Simulation summary

* gaseous RuF5⁺, triplet, cation of: ruthenium pentafluoride: ωB97M-V//ωB97X-D3(BJ) (remark: the singlet is spin-contaminated, so the true gap is probably about twice this) singlet–triplet electronic energy gap (ES − ET) 0.31 eV
* Ag-doped Σ19(331)[1-10] symmetric tilt GB of fcc Cu, solute on the Cu site 1.8 Å away from the interface plane, boundary area of 1.11 nm² per solute atom: DFT-r2SCAN (remark: this method missed its lab check) E_seg vs. substitutional solute in bulk Cu (E_seg < 0: segregation favored) -0.08 eV
* aqueous cleavage of the Si-N bond of Si(NH2)3-NHSiH3 (a cluster model of silicon nitride) by acetic acid, associative alternative to the lowest reaction path identified, at 1 M etchant with 3 more explicit waters: PBE0-D3(BJ)/SMD//B3LYP-D4 (remark: this method missed its lab check; ωB97M-V's Si-N barriers are far below those from measured etch rates) Gibbs free energy of activation ΔG‡ at 25 °C for the greatest climb from the reactants or any previously reached minimum 97.9 kJ mol⁻¹
* Zr–Re pair (neutral atoms, isolated), lowest state identified, spin-unrestricted SCF: scalar-relativistic r2SCAN net number of unpaired electrons at 0.8 Å 1, net number of unpaired electrons at 0.9 Å 1, net number of unpaired electrons at 1 Å 1, net number of unpaired electrons at 1.1 Å 1, net number of unpaired electrons at 1.2 Å 1, net number of unpaired electrons at 1.3 Å 1
* Ir(CH2CHCH2)(CO)* → Ir(CH2CHCH2)* + CO* step on the Si-terminated IrSi(011) surface, indexed with b < a < c: harmonic transition-state theory on optB88-vdW//rev-vdW-DF2 (remark: the same calculation in rev-vdW-DF2 missed its lab check on barriers; the barrier may be too low, as DFT didn't follow the whole path) log10(kf/s⁻¹) at 200 °C 4.1, log10(kf/s⁻¹) at 300 °C 5.7, log10(kf/s⁻¹) at 400 °C 6.8, common logarithm of the rate constant of the back reaction in s⁻¹ per site, at 300 °C and unit coverages 8.0
* SiCl2F* → SiClF* + Cl* on the Si-terminated NbSi2(10-12) surface: optB88-vdW//rev-vdW-DF2 (remark: not checked against measurements) ΔrE for separately adsorbed species -0.30 eV
* monoclinic zirconium(IV) oxide, point defect Mo_Zr, net spin moment: 0 μB for charge +2, 1 μB for charge +1: HISS total mass-weighted distortion ΔQ (+2/+1) 1.67 amu^½ Å, largest atomic displacement between the +2 and +1 charge states 0.16 Å
* Si–F bond scission via acid hydrolysis with H3O⁺(aq) in the post-halogen-etch silicon model cluster Si(SiH3)3–F, 1 further explicit water, etchant at 1 mol/L, direct path with no adduct: r2SCAN-D4/SMD//B3LYP-D4 (remark: this method missed its lab check; rough, as its top isn't a saddle; with so few waters the separated reactants lie too high, so the etchant seems too reactive) Gibbs free energy of activation ΔG‡ at 25 °C for the greatest climb from the reactants or any previously reached minimum 114.4 kJ mol⁻¹, log10(k_Eyring/s⁻¹) per bond at 25 °C with 1 mol/L etchant -7.2
* 3C-SiC (F-43m), Pt on Si's site: DFT-HSE06 most positive thermodynamically stable charge state 2 e, lowest stable net charge -1 e
* gaseous GeCl3(OiPr), name: trichloro(isopropoxy)germane: ωB97M-V without VV10//ωB97X-D3(BJ) permanent dipole moment (PDM) 1.95 D
* gaseous ZnFBr, name: bromofluorozinc: B2GP-PLYP-D3(BJ)//ωB97X-D3(BJ) (remark: not checked against measurements) first adiabatic ionization energy 11.12 eV, vertical electron affinity EA_v 0.34 eV, adiabatic electron affinity EA_ad 1.06 eV, anion vertical detachment energy 2.27 eV
* N in place of one Si atom in the top plane of the Si-terminated MnP-type RhSi(011) surface, cell edges b₀ < a₀ < c₀, N sits off the site in the optimized structure: rev-vdW-DF2 (remark: this method missed its lab check on pure metals; metastable, as the impurity lies lower away from the site) substitutional incorporation energy (N source: gaseous NH3 minus 3/2 H2, Si sink: crystalline Si) 3.63 eV, segregation energy relative to the equivalent site 4.2 Å below the surface (negative if this site is favored) -1.00 eV